reaction NH3* → NH2* + H* on Mo(110) with 1.1 toluene per nm² preadsorbed, supercell area of 1.75 nm² by rev-vdW-DF2 (remark: this method missed its lab check on clean surfaces' barriers; the clean surface's cell may differ in width) -> energy of the transition state less that on the clean surface, both relative to the gas 0.09 eV
the reaction Ru(cyclo[CH2CHCHCHCHCH])* → Ru* + cyclo[CH2CHCHCHCHCH]* on Ru(0001) precovered with 3.9 CO per nm², 1.02 nm² cell by RPBE//rev-vdW-DF2 (remark: the clean surface's value is doubtful; DFT didn't follow the whole path; it binds differently on the clean surface) -> energy of the transition state less that on the clean surface, both relative to the gas 0.63 eV
elementary step SiH3N(CH3)2* → SiH2N(CH3)2* + H* on the Cp-precovered (4.0 per nm²) Si-terminated CoSi2(111) surface, supercell area of 1.49 nm² by r²SCAN+rVV10//rev-vdW-DF2 (remark: the same calculation in rev-vdW-DF2 missed its lab check on clean surfaces' barriers; the layer has a lower arrangement that the search missed; the saddle has no imaginary mode on a rigid slab; the layer rearranges into a higher form than its reference, and a lower one may exist; the clean surface was searched harder than the layer; it binds differently on the clean surface; the clean surface's cell may differ in width; the clean surface's value is doubtful) -> energy of the transition state less that on the clean surface, both relative to the gas 1.38 eV
dissociation of SiH3CH3* into CH3* and SiH3* on the Si-terminated NbSi2(10-12) slab precovered by CH3O at 7.8 per nm², supercell area of 1.53 nm² by rev-vdW-DF2 (remark: this method missed its lab check on clean surfaces' barriers; the surface itself rearranges; the layer rearranges into a higher form than its reference, and a lower one may exist; the clean surface was searched harder than the layer; only an estimate, as no saddle converged; it binds differently on the clean surface) -> energy of the transition state less that on the clean surface, both relative to the gas 1.67 eV
reaction Ir(C2H4)2(acac)* → Ir(CH3C(O)CC(CH3)O)(C2H4)2* + H* on Ir(211) precovered with 6.6 CH3 per nm², 1.82 nm² cell, acac: acetylacetonate by RPBE//rev-vdW-DF2 (remark: the barrier may be far too high, as the path may not begin at the reactant's lowest pose; DFT didn't follow the whole path; it binds differently on the clean surface) -> energy of the transition state less that on the clean surface, both relative to the gas 4.45 eV
reaction Ni(CO)4* → Ni(CO)3* + CO* on the Ni/Si termination of NiSi(111) precovered by CH3 at 3.5 per nm², supercell area of 1.16 nm² by rev-vdW-DF2 (remark: this method missed its lab check on clean surfaces' barriers; the layer rearranges into a higher form than its reference, and a lower one may exist; it binds differently on the clean surface; the clean surface's value is doubtful) -> energy of the transition state less that on the clean surface, both relative to the gas 0.98 eV
reaction Si2Cl6* → 2 SiCl3* on Ni-terminated δ-Ni2Si(100) (axes b < a < c) precovered with 1.9 PF3 per nm², supercell area of 1.05 nm² by optB88-vdW//rev-vdW-DF2 (remark: the same calculation in rev-vdW-DF2 missed its lab check on clean surfaces' barriers; close to its periodic image, so may depend on the cell's size; only an estimate, as no saddle converged; the clean surface's value is doubtful) -> energy of the transition state less that on the clean surface, both relative to the gas 0.20 eV
decomposition of SiH3N(CH3)2* to N(CH3)2* + SiH3* on C54-structured TiSi2(111) with Si termination and a precoverage of 8.8 Br/nm², supercell area of 1.36 nm² by optB88-vdW//rev-vdW-DF2 (remark: the same calculation in rev-vdW-DF2 missed its lab check on clean surfaces' barriers; the layer has a lower arrangement that the search missed; the surface itself rearranges; the layer rearranges into a higher form than its reference, and a lower one may exist; the search may have missed a lower arrangement of the layer; may include a further rebuilding of the surface; the layer is metastable; only an estimate, as no saddle converged; it binds differently on the clean surface; the clean surface's value is doubtful) -> energy of the transition state less that on the clean surface, both relative to the gas 2.38 eV
the reaction Al(CH3)2Cl* → Al(CH3)2* + Cl* on Al/Ir-terminated IrAl(110) precovered with 3.9 Al per nm², 1.02 nm² cell by optB88-vdW//rev-vdW-DF2 (remark: the same calculation in rev-vdW-DF2 missed its lab check on clean surfaces' barriers; the clean surface's value is doubtful) -> energy of the transition state less that on the clean surface, both relative to the gas -0.13 eV
reaction SiH4* + Cl* → SiH3* + HCl* on Ru/Si-terminated CsCl-type RuSi(110) precovered with 7.2 Cl per nm², supercell area of 0.97 nm² by r²SCAN+rVV10//rev-vdW-DF2 (remark: the same calculation in rev-vdW-DF2 missed its lab check on clean surfaces' barriers; the surface itself rearranges; the layer rearranges into a higher form than its reference, and a lower one may exist; it binds differently on the clean surface; the clean surface's value is doubtful) -> energy of the transition state less that on the clean surface, both relative to the gas 1.30 eV
splitting of Si3H8* into SiH3SiHSiH3* and H* on Si-terminated RhSi(011) in the MnP structure type, indexed with b < a < c, precovered by 12.6 Si per square nanometre, supercell area of 1.58 nm² by r²SCAN+rVV10//rev-vdW-DF2 (remark: the same calculation in rev-vdW-DF2 missed its lab check on clean surfaces' barriers; the search may have missed a lower arrangement of the layer; the clean surface was searched harder than the layer; it binds differently on the clean surface) -> energy of the transition state less that on the clean surface, both relative to the gas -0.02 eV
surface reaction Rh(acac)3(ads) → Rh(acac)2(ads) + acac(ads) on Rh(111) at an initial B coverage of 23.5 nm⁻², 1.57 nm² cell, acac: acetylacetonate by RPBE//rev-vdW-DF2 (remark: the layer has a lower arrangement that the search missed; the surface itself rearranges; the search may have missed a lower arrangement of the layer; DFT didn't follow the whole path; it binds differently on the clean surface; the clean surface's value is doubtful) -> energy of the transition state less that on the clean surface, both relative to the gas -0.60 eV
elementary step Si3H8* → SiH3SiH2* + SiH3* on the Si-terminated tetragonal MoSi2(112) slab bearing 1.8 C6H6 species per nm², supercell area of 1.65 nm² by rev-vdW-DF2 (remark: this method missed its lab check on clean surfaces' barriers; only an estimate, as no saddle converged; the clean surface's cell may differ in width) -> energy of the transition state less that on the clean surface, both relative to the gas 0.21 eV
reaction Sc(N(CH3)2)3* → Sc(N(CH3)2)2* + N(CH3)2* on Al/Sc-terminated Al3Sc(111) precovered with 3.4 CH3CH(CH2)CH3 per nm², supercell area of 2.03 nm² by optB88-vdW//rev-vdW-DF2 (remark: the same calculation in rev-vdW-DF2 missed its lab check on clean surfaces' barriers; the saddle has no imaginary mode on a rigid slab; it binds differently on the clean surface) -> energy of the transition state less that on the clean surface, both relative to the gas 2.46 eV
the reaction Al(CH3)2Cl* → Al(CH3)Cl* + CH3* on Al-terminated θ-CuAl2(001) precovered with 2.2 Me-amd per nm², 1.83 nm² cell, Me-amd: N,N'-dimethylacetamidinate by optB88-vdW//rev-vdW-DF2 (remark: the same calculation in rev-vdW-DF2 missed its lab check on clean surfaces' barriers; the layer has a lower arrangement that the search missed; the barrier may be too high, as the path starts above the reactants' lowest state; counts from the reactant's rearranged layer; the top may be too high, as its layer is in a higher form than the reactant's; the clean surface's cell may differ in width) -> energy of the transition state less that on the clean surface, both relative to the gas 0.45 eV
the reaction Co(CO)4* → Co(CO)3* + CO* on Co/Si-terminated CoSi(100) precovered with 2.6 N(CH3)2 per nm², 1.17 nm² cell by RPBE//rev-vdW-DF2 (remark: the barrier may be too high, as the path starts above the reactants' lowest state; the saddle is mainly another motion than the bond's breaking; the clean surface's value is doubtful) -> energy of the transition state less that on the clean surface, both relative to the gas 1.15 eV
the reaction Si3H8* → SiH3SiH2* + SiH3* on Si-terminated IrSi(011) (axes b < a < c) precovered with 4.4 PF3 per nm², 1.57 nm² cell by RPBE//rev-vdW-DF2 (remark: it binds differently on the clean surface; the clean surface's value is doubtful; further bonds break past the saddle) -> energy of the transition state less that on the clean surface, both relative to the gas 2.59 eV
reaction SiH* → H* + Si* on Si-terminated Mo3Si(110) precovered with 14.8 Si per nm², supercell area of 1.35 nm² by RPBE//rev-vdW-DF2 (remark: the layer has a lower arrangement that the search missed) -> energy of the transition state less that on the clean surface, both relative to the gas 1.06 eV
reaction AlH(CH3)2* → AlH(CH3)* + CH3* on Al-terminated RuAl(100) precovered with 2.5 acac per nm², 1.61 nm² cell, acac: acetylacetonate by rev-vdW-DF2 (remark: this method missed its lab check on clean surfaces' barriers; the layer rearranges into a higher form than its reference, and a lower one may exist; the clean surface's cell may differ in width) -> energy of the transition state less that on the clean surface, both relative to the gas 0.94 eV
reaction Al(CH3)3* → Al(CH3)2* + CH3* on Al/Rh-terminated RhAl(110) precovered with 5.9 Cl per nm², supercell area of 1.01 nm² by optB88-vdW//rev-vdW-DF2 (remark: the same calculation in rev-vdW-DF2 missed its lab check on clean surfaces' barriers; the layer rearranges into a higher form than its reference, and a lower one may exist; the clean surface's value is doubtful) -> energy of the transition state less that on the clean surface, both relative to the gas 0.66 eV
reaction Al(C2H5)3* → Al(C2H5)2* + C2H5* on Al-terminated γ-TiAl(110) precovered with 6.6 I per nm², supercell area of 1.37 nm² by rev-vdW-DF2 (remark: this method missed its lab check on clean surfaces' barriers; the surface itself rearranges; may include a further rebuilding of the surface; only an estimate, as no saddle converged; it binds differently on the clean surface) -> energy of the transition state less that on the clean surface, both relative to the gas 1.78 eV
reaction Al(CH3CH(CH2)CH3)3* → Al(CH3CH(CH2)CH3)2* + CH3CH(CH2)CH3* on Al/Ni-terminated NiAl(110) precovered with 1.2 acac per nm², 1.64 nm² cell, acac: acetylacetonate by r²SCAN+rVV10//rev-vdW-DF2 (remark: the same calculation in rev-vdW-DF2 missed its lab check on clean surfaces' barriers; the saddle has no imaginary mode on a rigid slab; the clean surface's value is doubtful) -> energy of the transition state less that on the clean surface, both relative to the gas 0.07 eV
SiH3N(CH3)2* dissociation to N(CH3)2* and SiH3* on the Si-terminated TaSi2(10-12) surface at a precoverage of 6.5 I nm⁻², supercell area of 1.53 nm² by optB88-vdW//rev-vdW-DF2 (remark: the same calculation in rev-vdW-DF2 missed its lab check on clean surfaces' barriers; the surface itself rearranges; the layer rearranges into a higher form than its reference, and a lower one may exist; the search may have missed a lower arrangement of the layer; it binds differently on the clean surface) -> energy of the transition state less that on the clean surface, both relative to the gas 3.79 eV
the reaction AlI3* → AlI2* + I* on Al-terminated Al3Ti(110) precovered with 8.6 Br per nm², 1.4 nm² cell by RPBE//rev-vdW-DF2 (remark: the layer has a lower arrangement that the search missed; the surface itself rearranges; counts from the reactant's rearranged layer; the top may be too high, as its layer is in a higher form than the reactant's; may include a further rebuilding of the surface; it binds differently on the clean surface) -> energy of the transition state less that on the clean surface, both relative to the gas 3.33 eV